Q: What does r2SCAN ΔSCF on r2SCAN+rVV10 geometries give for a surface Mg atom (bonded to 5 O, and to N of the adsorbate; 0.1 Å above the adsorbate-free surface's top heavy atom; one of 2 alike) beside intact adsorbed N2H4 on clean MgO(100) surface (θ = 0.71 nm⁻²)?
A: The binding energy offset of the magnesium 2p3/2 photoemission peak from the substrate's own peak is 0.62 eV, the ΔBE_initial(Mg 2p3/2) vs. substrate peak is 0.40 eV and the Mg 2p3/2 core-level shift from the substrate line (final-state part only) is 0.22 eV.

Task: estimate the r2SCAN ΔSCF on r2SCAN+rVV10 geometries result for a Mg atom (in Cl3HfMgO; bonded to O, and to 4 O of the surface) of the adsorbed product of the step Mg-O-H* + HfCl4 → Mg-O-HfCl3* + HCl (earlier: MgCp2 binds at O-H and loses Cp as CpH, then H2O replaces the grafted group's Cp with OH, releasing CpH) on α-cristobalite SiO₂ (101) with silanol number αOH = 4.9 nm⁻² (single silanols) (θ = 0.61 nm⁻²) (remark: not checked against measurements; the product may have lower forms).
Answer: core-level Mg 2p3/2 binding-energy shift (relative to Mg bonded to 10 C in gaseous MgCp2) -0.18 eV, initial-state part of the Mg 2p3/2 shift (relative to Mg bonded to 10 C in gaseous MgCp2) -0.03 eV and final-state (screening) part of the Mg 2p3/2 shift (relative to Mg bonded to 10 C in gaseous MgCp2) -0.15 eV